r2SCAN+rVV10 gives a 6-atom Pt nanocluster on the CH₃-capped Si(111) surface, one CH₃ per top Si atom (remark: this method missed its lab check; reactions weren't searched for, so a lower one may exist) an energy of the configuration with broken surface bonds relative to the lowest-energy intact one of -1.06 eV.
r2SCAN+rVV10 predicts that Mo_n (n = 4) on an α-cristobalite SiO₂(101) slab with 4.9 surface Si-H bonds per nm² (remark: this method missed its lab check; reactions weren't searched for, so a lower one may exist) has an energy of the configuration with broken surface bonds relative to the lowest-energy intact one of -2.23 eV.